When P diffusion along the Σ3 (111)[1-10] symmetric tilt grain boundary in fcc Ir is calculated with PBEsol (remark: the same calculation in r2SCAN missed its lab check), the P_Ir–V_Ir pair migration barrier along [1-10] is 1.67 eV and the P_Ir–V_Ir pair migration barrier along [11-2] is 1.67 eV.